Calculated properties

## Ni<sub>4</sub>Ti<sub>3</sub>P<sub>4</sub> (#6)
r2SCAN meta-GGA results
states at the Fermi level: 0.24 per eV per atom

## Sn<sub>2</sub>CuZr<sub>6</sub> (#189)
r2SCAN meta-GGA results
states at the Fermi level: 0.86 per eV per atom

## Ir<sub>2</sub>Ni<sub>2</sub>Y<sub>2</sub>P<sub>3</sub> (#119)
r2SCAN meta-GGA results
states at the Fermi level: 0.41 per eV per atom

## Pt<sub>3</sub>CrLa<sub>2</sub>As<sub>4</sub> (#115)
r2SCAN meta-GGA results
states at the Fermi level: 0.32 per eV per atom

## Ta5Nb2W5 (C2/m)
r2SCAN meta-GGA results
states at the Fermi level: 0.81 per eV per atom

## V<sub>3</sub>FeS<sub>6</sub> (#182)
r2SCAN meta-GGA results
states at the Fermi level: 0.41 per eV per atom

## Zn<sub>2</sub>Cu<sub>2</sub>Y (#129)
r2SCAN meta-GGA results
states at the Fermi level: 0.47 per eV per atom

## Fe2Ni7 (P-31m)
r2SCAN meta-GGA results
states at the Fermi level: 0.78 per eV per atom